Formula & Symmetry & Case & Functional & Remark & Result \\
\hline
cotunnite-type calcium dihydride & Pnma & - & PBEsol & without LO-TO splitting & highest optical phonon frequency at Γ 1141 1/cm \\
Zn3In & I4/mmm & - & PBEsol & - & mean atomic volume 16.9 A^3/atom \\
TiMo$_{2}$Ru$_{3}$ & P4/mmm & - & MS-PBEl & - & E$_{form}$ -0.14 eV/atom \\
Cs$_{2}$Y$_{2}$S$_{3}$Te & P3m1 & -3% biaxial strain parallel to (0001) & r2SCAN & - & static dielectric constant κ 11.6 \\
GeCl4 & I-42m & - & LDA & - & E$_{form}$ -1.11 eV/atom \\
LuIn$_{4}$GaN$_{6}$ & C2/m & - & HSE06 & - & calculated energy gap 1.18 eV \\
InAlAsSb & Pmm2 & at 2 GPa & AM05 & - & calculated energy gap 0.34 eV \\
Ga4Al3Sb7 & R3m & - & rSCAN & doubtful: it includes the strain energy of another functional's geometry & E$_{form}$ -0.25 eV/atom \\